Calculated properties

Compound	Space group	System	Method	Remark	Result	measured
SnPtS4	P-3m1	-	optB88-vdW	without LO-TO splitting	highest optical phonon frequency at Γ 338 1/cm	-
TiGaCl6	R3	-	rVV10	doubtful	c 17.17 Å	-
AgBiS2	R-3m	-	PBE+D3	-	calculated min. direct gap 1.250 eV	-
MnP-type ZrTe	Pnma	-	TPSS	-	average DOS within approximately ±0.2 eV of the Fermi level 0.401 states/eV per atom	-
In2Au2SbAs2P	Pmm2	-	DFT (PBE)	-	theoretical density 7.073 g cm⁻³; average nearest-neighbor distance 2.520 Å; unit-cell edge length a 4.512 Å; b-axis lattice constant 9.153 Å; c 5.264 Å; mean Au-site bond distance (CN = 4) 2.544 Å	-
BP	P-6m2	-	DFT (PBEsol)	-	calculated band gap 0.59 eV	BP (phase not stated): band gap = 2.1 eV (indirect, approximate)
BiSbTe3	-	ultrathin sheet	DFT (PBE)	doubtful	hole effective mass (harmonic mean over directions) 0.498 m_e	-
SnSSe	P-3m1	+0.5% biaxial strain parallel to (0001)	r2SCAN+rVV10	-	me* 0.32 m_e	-
Sc3AlN4	Cmmm	+2% uniaxial strain along [001], other dimensions held	DFT (PBEsol)	without LO-TO splitting	highest optical phonon frequency at Γ 676 1/cm	-
In3GaAsSb3	Pmm2	-	PET-MAD-S 1.6 (machine-learned potential)	-	G_VRH 23.98 GPa; Hill Young's modulus EH 61.43 GPa; Poisson's ratio (Hill) 0.281; theoretical Vickers hardness (Hv, empirical model) 3.621 GPa; longitudinal sound velocity vl (polycrystalline) 3.751 km/s; isotropic aggregate VS 2.071 km/s	-
LiCl	F-43m	-	r2SCAN+D3(BJ)	-	E_form -2.13 eV per atom	LiCl (Fm-3m): formation enthalpy = -408 kJ/mol, or -2.11 eV/atom (298 K)
AlB2P2Sb	P3m1	-	DFT (PBE)	-	elastic stiffness coefficient c13 42.13 GPa; elastic stiffness coefficient c33 248.5 GPa; elastic stiffness coefficient c44 65.33 GPa; Poisson's ratio (Hill) 0.207; theoretical Vickers hardness (Hv, empirical model) 11.13 GPa; longitudinal sound velocity vl (polycrystalline) 7.264 km/s	-